Calculated properties

According to hybrid DFT (HSE06), NbCoP (P-62m, #189) has an electronic DOS in a window of about ±0.2 eV centered on the Fermi energy of 0.458 states/eV per atom.
At the DFT (r2SCAN) level, In3NSb2 (I-4m2, #119) shows an electronic DOS in a window of about ±0.2 eV centered on the Fermi energy of 0.210 states/eV per atom.
At the AM05 level, TaAl4 (R-3m, #166) shows an electronic DOS in a window of about ±0.2 eV centered on the Fermi energy of 0.499 states/eV per atom.
At the DFT (PBEsol) level, Zr2AlC (P63/mmc, #194) (cell parameters taken from Ti2AlC) shows an electronic DOS in a window of about ±0.2 eV centered on the Fermi energy of 0.734 states/eV per atom.
At the OFR2 level, ScNbV2P2 (I4mm) shows an electronic DOS in a window of about ±0.2 eV centered on the Fermi energy of 0.575 states/eV per atom.
According to GAM, Nb2AgC (R-3m, #166) has an electronic DOS in a window of about ±0.2 eV centered on the Fermi energy of 0.494 states/eV per atom and an average Fermi velocity of 4.354 10⁵ m/s.
At the vdW-DF-cx level, ordered AuPTe0.5Se1.5 (P1, #1) shows an electronic DOS in a window of about ±0.2 eV centered on the Fermi energy of 0.255 states/eV per atom.
According to HSE12s, VTaGe4 (C2/m, #12) (20 GPa) has an electronic DOS in a window of about ±0.2 eV centered on the Fermi energy of 0.255 states/eV per atom.
At the r2SCAN+SOC level, A15 wolfram (+1% strain applied along the [110] axis) shows an electronic DOS in a window of about ±0.2 eV centered on the Fermi energy of 0.334 states/eV per atom, an E_strain of 1.633 meV per atom and a longitudinal stress in uniaxial tension (+) or compression (−) of 3.197 GPa.
At the WC level, Hf3Si2 (P4/mbm, #127) ((001) in-plane biaxial strain of -1%) shows an electronic DOS in a window of about ±0.2 eV centered on the Fermi energy of 0.699 states/eV per atom.
According to optB88-vdW, MgCuAl (Imma, #74) (10 GPa) has an electronic DOS in a window of about ±0.2 eV centered on the Fermi energy of 0.214 states/eV per atom.
At the DFT (LDA) level, HfAu4Al3 (P4/mmm, #123) shows an electronic DOS in a window of about ±0.2 eV centered on the Fermi energy of 0.241 states/eV per atom.
At the SCAN level, LaMg4Ge3 (P4/mmm, #123) (cell parameters taken from SrMg4Ge3) shows an electronic DOS in a window of about ±0.2 eV centered on the Fermi energy of 0.317 states/eV per atom.
According to hybrid DFT (HSE06), ScTiW4 (F-43m, #216) has an electronic DOS in a window of about ±0.2 eV centered on the Fermi energy of 0.615 states/eV per atom.
According to DFT (r2SCAN), Ca2Sb (P4/nmm, #129) (cell parameters taken from Y2Sb) has an electronic DOS in a window of about ±0.2 eV centered on the Fermi energy of 1.001 states/eV per atom, a directionally averaged bare plasma frequency of 1.703 eV, a Drude plasma frequency for light polarized in the basal plane of 1.839 eV, an intraband plasma energy for polarisation parallel to the c axis of 1.392 eV, a direction-averaged ρλ of 24.80 10⁻¹⁶ Ω m² and a (ρλ)_ab of 21.34 10⁻¹⁶ Ω m².
At the DFT (LDA) level, BaRhSi2 (R-3m) shows an electronic DOS in a window of about ±0.2 eV centered on the Fermi energy of 0.683 states/eV per atom and an average Fermi velocity of 3.884 10⁵ m/s.